Calculations on the cubic Ir(111)/cubic Mg2Si(111) interface with r2SCAN+rVV10 with HSE06 band edges (remark: this method failed a lab check: a barrier's change between two metals on one substrate) yield an n-type SBH of 0.136 eV and a p-type SBH of 0.402 eV.